Task: estimate the DFT (PBEsol) result for the (110) surface of VMn2As (Fm-3m) (8.0 Å film) (remark: doubtful).
Answer: density of states within about 0.2 eV of the Fermi level 0.831 states/eV per atom, spin polarisation near the Fermi level -50.12 % and largest spin moment on one atom 1.357 μB

Task: estimate the DFT (PBEsol) result for Sb replacing Te in MnTe (I$\bar{4}$m2, no. 119) (substituted fraction x = 1/16) (remark: doubtful).
Answer: net spin moment of the cell 0.244 μB and largest spin moment on one atom 4.107 μB

Q: What does HSE12s give for a (11$\bar{2}$0)-oriented VWZr$_{2}$C$_{4}$ surface (R3m, no. 160) (d$_{slab}$ = 4.7 Å) (remark: doubtful: it includes the strain energy of another functional's geometry)?
A: The surface energy is 3.18 J/m².

Q: What does MN15-L give for a neutral P monovacancy (site 1 of 2) in Al$_{4}$P$_{2}$AsSb (I$\bar{4}$, no. 82) (calculated in a cell of 40 atoms)?
A: The net spin moment of the cell is 1 μB and the largest spin moment on one atom is 0.065 μB.